DFT results

crystal	system	functional	remark	result
oxygen vacancy near the a-SiO2/a-InGaZnO4 interface (model 2)	0.5 Å into the a-InGaZnO4 from interface 1	r2SCAN meta-GGA	one site in one model; one charge is only metastable; includes a wider rearrangement of the stack; the carrier is trapped on other atoms nearby; the same calculation in HSE06 missed its lab check	transition level above valence band of amorphous InGaZnO4 (0/-1) 2.94 eV
O-vacancy complex with 2 N in place of 2 neighboring O, near the interface between amorphous Al2O3 and the amorphous InGaZnO4 beneath it	0.6 Å into the a-Al2O3 from interface 1	r2SCAN meta-GGA	one site in one model; involves a charge at which two N have bonded as N2 or its anion; includes a wider rearrangement of the stack; an unsure charge correction; the same calculation in HSE06 missed its lab check	transition level above valence band of amorphous InGaZnO4 (+6/0) 1.50 eV